amorphous Al₂O₃ surface bearing 7.2 OH groups per nm², reaction [C6H6N]* + WCl5 → Cl* + [C6H6N]WCl4 at a full inhibitor layer of aniline (bound by aniline + OH* → C6H6N* + H2O; 4.5 per nm²), 1.11 nm² surface unit cell, gas-phase pressure of 10 Pa | transition-state theory on r2SCAN+rVV10 (remark: not checked against measurements; one patch of a glass that a learned potential made; the slab has a lower form; the top may be a constrained point on the way into the layer; with estimated vibrations) | Arrhenius activation energy of the reaction from the adsorbed state at 400 °C: 2.40 eV | log10 of the frequency factor for reaction of the adsorbed molecule in s⁻¹ at 400 °C: 11.8 | log10(k/s⁻¹) from the adsorbed state at 400 °C: -6.1 | log10 kr (reverse reaction, kr in s⁻¹) at 400 °C: -7.4 | log10 of the reaction probability per impingement at T = 400 °C: -20.6
clean TiN(100), reaction Ru(C6H6)(chd) → Ru(chd)* + C6H6* (Ru(C6H6)(chd) = (benzene)(1,3-cyclohexadiene)ruthenium) at a full inhibitor layer of acetic acid (bound by AcOH → C2H3O2* + ½ H2; 5.6 per nm²), less one molecule per cell,, 1.78 nm² surface unit cell, gas-phase pressure of 10 Pa | transition-state theory on optB88-vdW//r2SCAN+rVV10 (remark: not checked against measurements; from a constrained structure, not a true saddle; its electronic state is in doubt; with estimated vibrations) | Arrhenius activation energy of the reaction from the adsorbed state at 250 °C: 0.71 eV | log10(k/s⁻¹) from the adsorbed state at 250 °C: 6.2 | log10 kr (reverse reaction, kr in s⁻¹) at 250 °C: 6.3 | log₁₀ of the forward reaction rate per surface site (s⁻¹) at 250 °C, back reaction ignored: 3.2